Simulation summary

BN (space group F-43m, No. 216), knocked-on nitrogen atom, [1 0.08 0.09] knock-on in a 184-atom cell at 0 K, 4-fold coordinated by B, launched 55° from the vector to a bonded neighbour, initial line of flight passing 0.5 Å from the N atom 3.6 Å ahead by r2SCAN molecular dynamics => maximum excursion d_max of the primary knock-on atom (PKA) following a recoil of 11.9 eV 0.95 Å, maximum excursion d_max of the primary knock-on atom (PKA) following a recoil of 17.2 eV 1.25 Å, maximum excursion d_max of the primary knock-on atom (PKA) following a recoil of 20.6 eV 1.48 Å, maximum excursion d_max of the primary knock-on atom (PKA) following a recoil of 24.8 eV 1.85 Å, maximum excursion d_max of the primary knock-on atom (PKA) following a recoil of 27.1 eV 2.02 Å, maximum excursion d_max of the primary knock-on atom (PKA) following a recoil of 29.7 eV 3.20 Å